bare TiN(111), ending in Ti, etch step CH3F(g) → CH3 (on 3 Ti) + F (on 3 Ti) (CH3F breaking its C-F bond), 0.93 nm² cell by r2SCAN+rVV10 (remark: r2SCAN+rVV10's magnetism here may be an artefact) -> transition-state Bader charge of the reacting C atom 0.20 e, transition-state Bader charge of the reacting F atom -0.74 e
α-cristobalite SiO2(101) with 4.9 single silanols per nm², etch step (*CH2)SiF3 + HF(g) + NH3(g) → *CH3 + NH3(g) + SiF4(g) (HF breaking the last Si-C back bond, with NH3 as the proton's relay), 1.63 nm² cell by r2SCAN+rVV10 (remark: the saddle covers only a later part of the step; charges from the smooth valence density) -> transition-state Bader charge q of the reacting carbon atom -1.19 e, transition-state Bader charge q of the reacting silicon atom 3.24 e, transition-state Bader charge q of the reacting fluorine atom -0.85 e, transition-state Bader charge q of the reacting nitrogen atom -1.29 e